Simulation summary

ωB97M-V/SMD//B3LYP-D4 with no outer waters gives the aqueous equilibrium [Ru(H2O)6]³⁺ + C2H3N3 ⇌ [Ru(C2H3N3)(H2O)5]³⁺ + H2O (ligand, in any protonation state: 1,2,3-triazole) (remark: this method missed its lab check; the method's mean absolute error on like measurements is 8.1 log units) a log10 of the binding constant at 25 °C of 8.7 and a standard Gibbs energy of reaction at 25 °C of -49.8 kJ/mol. r2SCAN gives a Zn atom (bonded to 4 O; 2.47 Å from the defect) at an O vacancy holding two H (charge +2; as one H on metal and a hydroxyl; the missing O was bonded to 1 In, 1 Ga and 2 Zn; nearest metals Ga at 1.8 Å, Zn at 2.1 Å, In at 2.3 Å, Zn at 2.5 Å and Zn at 3.3 Å) in amorphous InGaZnO4 (cooled at 270 K/ps) (remark: not checked against measurements; a learned potential made the glass; without the cell's charged background, about 0.2 eV higher per unit of positive charge; with the core hole its sign may differ) an initial-state Zn 1s binding-energy shift (relative to its element's mean in the defect-free film) of 0.18 eV and an initial-state Zn 1s binding-energy shift (relative to the same atom without the defect) of -0.04 eV. HSE06 on r2SCAN geometries gives ZnO (space group P63mc) doped with 1.2×10²¹ cm⁻³ Nb (2.78% of the Zn sublattice) (periodic array of neutral dopants, at the undoped r2SCAN lattice, site symmetry m, no spin-orbit coupling) (remark: not checked against measurements; another form is close in energy, and other methods may prefer it) a shift of the valence band edge on doping (aligned at the host's cores) of -0.042 eV, a spectral weight kept by the valence band edge of 88 %, a share of the valence band edge on Nb of 0.1 %, a spin splitting of the valence band edge (minority minus majority) of 0.018 eV, a shift of the conduction band edge on doping (aligned at the host's cores) of -0.115 eV and a spectral weight kept by the conduction band edge of 97 %. r2SCAN+rVV10 gives free-standing 2H-WS₂ monolayer with an Fe interstitial inside the layer (remark: the same atoms are lower as another defect; not checked against measurements) a binding energy of the free neutral atom to the sheet (positive if bound) of -1.10 eV. r2SCAN+rVV10 gives polar orthorhombic (Pca21) Hf₀.₅Zr₀.₅O₂ with Al on 6.25% of the cation sites and compensating vacancies on 1.56% of the O sites ((001) film at -2% biaxial strain, one quasi-random Hf15Zr15Al2O63 cell, uniform polarization reversal with the polar and spacer layers swapping roles) (remark: this method missed its lab check; real films switch at far lower fields) an intrinsic coercive field from the path's steepest slope (forward) of 9.2 MV/cm and an intrinsic coercive field from the path's steepest slope (backward) of 4.1 MV/cm. r2SCAN+rVV10 predicts that a freestanding anatase (I41/amd) TiO₂ (112) slab with 6 cation layers (at +2% biaxial strain, bare) (remark: not checked against measurements) has a mean bond length in cation layer 1 (counted from the surface, mean of both faces) of 1.857 Å, a mean bond length in cation layer 2 (counted from the surface, mean of both faces) of 1.947 Å and a mean bond length in cation layer 3 (counted from the surface, mean of both faces) of 1.954 Å. LAK on r2SCAN geometries gives an H atom (of a hydroxyl; nearest O at 1.004 and 1.62 Å; its O has Ga at 1.92 Å (which has 5 O), In at 2.29 Å (6 O), In at 2.43 Å (5 O)) at interstitial H (charge -1; as a hydroxyl; nearest metals Ga at 2.4 Å, Zn at 2.6 Å, Zn at 2.6 Å, In at 2.8 Å and Ga at 2.9 Å) in amorphous indium gallium zinc oxide with an atomic ratio of In:Ga:Zn = 2:2:1 (remark: such values missed their lab check, which had only other elements; a learned potential made the glass; it may ionize in a larger cell; metals trap two of the electrons, and in HSE06 such forms are almost never as stable as charge +1) a quadrupole coupling C_Q of ²H of 0.185 MHz and a field-gradient asymmetry η of 0.03. r2SCAN gives ReBe₂ (P6₃/mmc) (r2SCAN structure) a mean Fermi velocity of 6.48 ×10⁵ m/s. a collision-limit estimate on ωB97M(2)//PBE0-D3(BJ) predicts that the gas-phase reaction Li(iPr-fmd) → Li + iPr-fmd (iPr-fmd: N,N'-diisopropylformamidinato) (remark: not checked against measurements) has a log10 of an upper bound on the high-pressure rate constant in s⁻¹ (200 °C) of -24.6, a log10 of an upper bound on the high-pressure rate constant in s⁻¹ (300 °C) of -17.3 and a log10 of an upper bound on the high-pressure rate constant in s⁻¹ (400 °C) of -12.2. r2SCAN+rVV10 gives the reaction EtSH → SEt* + H* (dissociative adsorption) on bare Co(0001) facet (0.84 nm² cell) (remark: not checked against measurements) an adsorption energy before reaction (negative if bound) of -1.44 eV, a reaction energy (from the separated reactants to the product) of -2.41 eV and a reaction energy (from the separated reactants to the product, at the best site found) of -2.49 eV. r2SCAN with semicore states gives a Zn atom (bonded to 5 O at 1.96 to 2.15 Å) in amorphous indium gallium zinc oxide with an atomic ratio of In:Ga:Zn = 4:2:3 (defect-free, quenched sample 6) (remark: such values missed their lab check; a learned potential made the glass) a quadrupole coupling C_Q of ⁶⁷Zn of 26.3 MHz. RPBE//rev-vdW-DF2 gives Ru adatom formation via Ru(CH₃C(CH₂)C(CH₂)CH₂)* → Ru* + CH₃C(CH₂)C(CH₂)CH₂* on the Al-terminated (100) face of RuAl (remark: DFT didn't follow the whole path) an activation barrier from the adsorbed reactant of 1.32 eV.